| formula | space group | system | functional | surface energy [J/m²] |
|---|---|---|---|---|
| Ti3S4 | P6_3/m, No. 176 | (11-20) surface plane, a half layer of S termination above Ti | r²SCAN | 0.82 |
| Ti4AlBi2 | I4/mcm, No. 140 | (100) surface plane, a half layer of Bi termination above Ti, a half layer of Bi and Ti | r²SCAN | 1.36 |
| cerium oxytelluride | I4/mmm, No. 139 | (101) surface plane, a half layer of Te termination above O | r²SCAN | 0.85 |
| IrNb3S8 | C2/c, No. 15 | (001) surface plane, S termination above 2 S | r2SCAN+rVV10 | 0.20 |